First-principles data

Q: What does HSE06 give for ZrTiNi6 (Cmmm)?
A: The volume per atom is 12.1 Å3/atom.

Q: What does SCAN+rVV10 give for Ti2N (R-3m, #166) (8 GPa)?
A: The density of states N(E) averaged over approximately E_F ± 0.2 eV is 0.769 states/eV per atom and the ⟨v_F⟩ is 3.176 10⁵ m/s.

Q: What does PBEsol give for ordered Hg0.2Zn0.8Se0.2Te0.8 (Cm, #8)?
A: The m_e* is 0.05 mₑ.

Q: What does TM give for Fe5Sn (Cmmm, #65)?
A: The density of states N(E) averaged over approximately E_F ± 0.2 eV is 0.732 states/eV per atom, the degree of spin polarisation around E_F is -39.14 % and the largest local spin magnetic moment μ_spin is 2.604 μB.

Task: estimate the HSE06 result for ordered Mg0.25Hg0.75S0.75Se0.25 (R3m, #160) (in the CdHg3S3Se lattice).
Answer: calculated electronic band gap 0.46 eV

Task: estimate the r2SCAN0 result for Sr2GeO4 (Ama2).
Answer: calculated electronic band gap 6.05 eV

Task: estimate the PBEsol result for Sr2Ir (Fm-3m, #225).
Answer: volume per atom 30.2 Å3/atom

Task: estimate the WC result for MoCu3 (Pm-3m) (on the lattice of MoZn3).
Answer: density of states N(E) averaged over approximately E_F ± 0.2 eV 1.694 states/eV per atom, ⟨v_F⟩ 1.720 10⁵ m/s, degree of spin polarisation around E_F -50.47 % and largest local spin magnetic moment μ_spin 0.911 μB